Formula & Symmetry & System & Functional & Result \\
\hline
HoIn7Sb24S48 & Cm & - & HSE06+D3 & volume per atom 24.5 Å3/atom \\
Cs$_{2}$HgF & C2/m & - & r2SCAN+rVV10 & volume per atom 38.5 Å3/atom \\
Hf4O & P-43m & no spin & r2SCAN & formation energy per atom -0.96 eV/atom \\
Y$_{3}$Sc$_{2}$Sb$_{3}$ & P6$_{3}$/mcm & - & r2SCAN & formation energy per atom -1.07 eV/atom \\
LHO pyrochlore & - & - & r2SCAN & STH level depth 1.78 eV; hole self-trapping energy 0.589 eV \\
cubic potassium metatantalate & - & - & HSE06 & magnetic moment per atom 0.00 μB/atom \\
BaCrTeO$_{6}$ & C2 & - & HSE06 & computed energy gap 2.89 eV \\
ullmannite-type PdSbTe & - & - & r2SCAN & calculated density 8.18 g cm⁻³; E$_{hull}$ (compound itself excluded from the hull) -34 meV/atom; cohesive energy (E$_{coh}$) 3.35 eV/atom; Fermi-level density of states 0.44 per eV per atom \\